According to TM, Fe4Nb5Si4 (I4/m, no. 87) has a DOS near EF (about ±0.4 eV) of 0.676 states/eV per atom.
At the HSE06 hybrid DFT level, Va_Au⁰ (site 1 of 2) in Au2PtZn (I-4m2, no. 119) (32-atom supercell) shows a DOS near EF (about ±0.4 eV) of 0.224 states/eV per atom.
At the HISS level, Ge_Sb in Cu2Sb2SnSr (P-3m1, no. 164) (1 of 8 replaced) shows a DOS near EF (about ±0.4 eV) of 0.182 states/eV per atom.
At the r2SCAN meta-GGA level, H_i⁰ in Ca2Ge3NiPt4 (P-4m2, no. 115) (30-atom supercell) shows a DOS near EF (about ±0.4 eV) of 0.549 states/eV per atom.